Calculated properties

1. NaHf2Ta4Bi2 (I4/mmm): DFT (r2SCAN) compression modulus 73 GPa
2. Cd3Sn2TeI4Br4 (P-3m1): r²SCAN+rVV10 formation energy per atom -0.7 eV/atom
3. rhombohedral Ca2Rh3Si (calcium rhodium silicide) (R-3m): DFT (r2SCAN) formation energy per atom -0.7 eV/atom
4. orthorhombic Ba2Sc2O5 (barium scandium oxide) (Pbcm): NEVPT2 Cr³⁺ ⁴T2 band energy 1.73 eV, energy of the ⁴T1(F) ligand-field band of trivalent chromium 2.73 eV